3R β-CuSCN, copper interstitial (Cuᵢ), in equilibrium with the phases into which the crystal would decompose; r2SCAN with HSE06 band edges; E_form at the VBM (q = +1) 1.01 eV; E_form at the VBM (q = 0) 2.69 eV; E_form at the VBM (q = -2) 5.30 eV; E_form at the VBM (q = -3) 8.48 eV